Calculated properties

[ωB97M-V/C-PCM//B3LYP-D4] the aqueous cleavage of the Ge-Si bond of GeH(GeH3)2-SiH3 (a cluster model of SiGe) by HF2⁻, 3 further explicit waters, etchant at 1 mol/L, direct path with no adduct (remark: this method missed its lab check; no saddle was found, so a constrained structure stands in for it): Gibbs energy of the first transition state relative to the separated reactants (Ge-F forms and Ge-Si breaks, 25 °C) = 181.2 kJ/mol
[scalar-relativistic r2SCAN] isolated system of one neutral germanium atom and one neutral thallium atom, best candidate found for the electronic ground state: highest occupied orbital energy (2.4 Å apart) = -4.76 eV